Calculated properties

Task: estimate the r2SCAN with spin–orbit coupling result for Hf2SeS3 (space group P-3m1) (remark: The undoped crystal's own electrons and holes change the coefficient by 10 μV/K or more up to 10¹⁸ per cm³ at 900 K, and the second set's often at heavier doping and lower temperature too. Those values hang on the gap, and on giving electrons and holes the same relaxation time. r2SCAN usually makes a gap too narrow. HSE06 gives these bands a gap of 1.44 eV).
Answer: undoped conductivity over relaxation time (a, 600 K) 0.00041 ×10¹⁸ per Ω m s, undoped conductivity over relaxation time (a, 900 K) 0.022 ×10¹⁸ per Ω m s, undoped conductivity over relaxation time (c, 600 K) 0.00036 ×10¹⁸ per Ω m s and undoped conductivity over relaxation time (c, 900 K) 0.016 ×10¹⁸ per Ω m s

Q: What does r2SCAN give for BiGaCr2S6 (space group P21/m) (at 600 K)?
A: The lattice thermal conductivity within one 100 nm grain (a) is 0.78 W/(m K), the lattice thermal conductivity within one 100 nm grain (b) is 5.5 W/(m K) and the lattice thermal conductivity within one 100 nm grain (c) is 1.1 W/(m K).

Q: What does r2SCAN give for C16 copper dialuminide (temp. 600 K) (remark: metallic, and in good metals electrons carry most of the heat; by r2SCAN, their part is 130 W/(m K) at 300 K; the lattice part leaves out scattering by electrons, so may be too high)?
A: The lattice thermal conductivity is 2.8 W/(m K), the isotopically pure lattice thermal conductivity is 2.8 W/(m K), the lattice thermal conductivity in 100 nm grains is 2.2 W/(m K), the lattice thermal diffusivity is 0.99 mm²/s, the isochoric heat capacity is 2.81 MJ/(m³ K) and the heat capacity weighted anharmonic linewidth percent of frequency is 5.0.

Task: estimate the HSE06 with spin–orbit coupling result for electron carriers in MgCd7O8 (space group P3m1).
Answer: Seebeck coefficient at 300 K (doping 1e+18 per cm³) -295 μV/K, Seebeck coefficient at 300 K (doping 1e+19 per cm³) -122 μV/K and Seebeck coefficient at 300 K (doping 1e+20 per cm³) -33 μV/K